Q: What does DFT (r2SCAN) give for PbHg3CdZn4Sn3O16 (P1)?
A: The D_calc is 8.05 g/cm^3, the formation energy ΔEcp relative to the most competing phases is 36 meV/atom and the cohesive energy per atom is 3.66 eV/atom.

Task: estimate the HSE06 + SOC result for InAs0.875Sb0.125/AlAs0.1875Sb0.8125 on InAs(001).
Answer: conduction band offset of AlAs0.1875Sb0.8125 with respect to InAs0.875Sb0.125 1.27 eV, valence band offset of InAs0.875Sb0.125 with respect to AlAs0.1875Sb0.8125 0.0610 eV, calculated band gap of InAs0.875Sb0.125 0.136 eV and calculated band gap of AlAs0.1875Sb0.8125 1.47 eV

Task: estimate the DFT (r2SCAN) result for ScZrTiOs3 (P4mm) (partner: MgO(001)).
Answer: work of adhesion to the (001) face of MgO calculated with the r²SCAN meta-GGA 2.24 J/m2

Task: estimate the r²SCAN+rVV10 with HSE06 band edges result for the hexagonal AlN(10-10)/orthorhombic Na2PtO2(011) heterojunction.
Answer: valence band offset of AlN with respect to Na2PtO2 0.201 eV and conduction band offset of AlN with respect to Na2PtO2 2.66 eV

Task: estimate the r²SCAN+rVV10 result for W(110) on La2SiO5(−101) (X1 oxyorthosilicate structure).
Answer: vertical distance across the interface 1.82 Å

Task: estimate the r²SCAN+rVV10 with HSE06 band edges result for the BiClTe/PtSe2 vdW heterojunction (remark: this method failed a lab check: barrier for holes).
Answer: valence band offset of PtSe2 with respect to BiClTe 0.165 eV

Task: estimate the r²SCAN+rVV10 result for P4/mbm Mo3B2(201) on Fd-3m C(110).
Answer: shortest interatomic distance across the interface 1.63 Å

Task: estimate the r²SCAN+rVV10 result for Fm-3m MgO(100) on Fd-3m C(110), fit 4.
Answer: shortest interatomic distance across the interface 2.74 Å

Q: What does r²SCAN+rVV10 give for Zr(0001) on CaF2(111) (fluorite structure) (remark: this method failed a lab check: a work of adhesion's change between two substrates)?
A: The interfacial cleavage energy is 0.790 J/m2, the work of adhesion Wad (at most 2γ_metal) is 0.789 J/m2 and the wetting angle θ is 127 degrees.

Task: estimate the DFT-PBEsol result for ZrWSi (P-62m).
Answer: formation energy -0.58 eV/atom

Q: What does r²SCAN+rVV10 with HSE06 band edges give for the cubic PbTe(110)/cubic InSb(110) heterojunction, lattice match 2?
A: The valence band offset of PbTe with respect to InSb is -0.396 eV.

Q: What does r²SCAN+rVV10 with HSE06 band edges give for cubic BaSnO3(110) with a hexagonal Sc5Si3(10-10) overlayer (remark: this method failed a lab check: a barrier's change between two metals on one substrate)?
A: The ΦBn is -0.627 eV and the ΦBp is 3.21 eV.

Q: What does DFT (LDA) give for PaNi2OsBe2 (Cmmm)?
A: The B0 is 210 GPa.

Task: estimate the DFT (r2SCAN) result for Pd3In7 (Im-3m).
Answer: energy liberated by reaction with solid Al 0.33 eV per Al atom and mass of Al taken up in step 1 relative to initial sample mass 7.2 %

Q: What does r²SCAN+rVV10 give for cubic RbCaF3(100) on an orthorhombic Si2CN4(100) substrate?
A: The work of separation (WoS) is 1.02 J/m2, the shortest interatomic distance across the interface is 1.66 Å and the interfacial dipole energy is -1.90 eV.

Task: estimate the HSE06 + SOC result for Al0.0625Ga0.9375As0.5625Sb0.4375/In0.4375Al0.5625As on InP(001).
Answer: conduction band offset of In0.4375Al0.5625As with respect to Al0.0625Ga0.9375As0.5625Sb0.4375 0.118 eV, valence band offset of Al0.0625Ga0.9375As0.5625Sb0.4375 with respect to In0.4375Al0.5625As 0.646 eV, calculated band gap of Al0.0625Ga0.9375As0.5625Sb0.4375 0.764 eV and calculated band gap of In0.4375Al0.5625As 1.53 eV